| crystal | symmetry | system | functional | remark | surface energy [J/m^2] |
|---|---|---|---|---|---|
| Au7Tl2 | R-3m | (0001) surface | r²SCAN | - | 0.6 |
| Cu2HgGeTe2Se2 | C2 | (111) surface | r²SCAN+rVV10 | - | 0.5 |
| ScI3 | R-3 | (10-17) surface | r²SCAN+rVV10 | - | 0.2 |
| Ag6Ga5 | Cm | (100) surface | r²SCAN | - | 0.7 |
| VNiGe(111) surface | Pnma, orthorhombic | - | r²SCAN | - | 2.1 |
| Ca(PF₆)₂(001) surface | P-4m2, tetragonal | - | r²SCAN+rVV10 | - | 0.1 |
| PdGa2 | Fm-3m | (110) surface | r²SCAN | - | 1.1 |
| Ba₂LaFe₃O₉(101) surface | P4/mmm, tetragonal | - | r²SCAN | - | 1.1 |
| MgSb₂Se₄(012) surface | Cmc2₁, orthorhombic | - | r²SCAN+rVV10 | may be polar | 0.3 |
| monoclinic double perovskite Sr₂CrSbO₆(22-1) surface | C2/m, monoclinic | - | r²SCAN+U | - | 1.4 |
| LaNiGa(211) surface | Pnma, orthorhombic | spin polarization neglected | r²SCAN | perhaps lowered by a distortion | 1.0 |
| La3Ni2In7 | Cmmm | (131) surface, no spin | r²SCAN | - | 0.9 |
| Sr₂MgP₂(130) surface | Cmc2₁, orthorhombic | - | r²SCAN+rVV10 | - | 0.8 |
| PbSiF₆(01-12) surface | R-3, rhombohedral | - | r²SCAN | - | 0.2 |
| Sc₅Co(021) surface | Cmcm, orthorhombic | - | r²SCAN | perhaps lowered by a distortion | 1.1 |
| orthorhombic BaCl₂(011) surface | - | - | r²SCAN | - | 0.3 |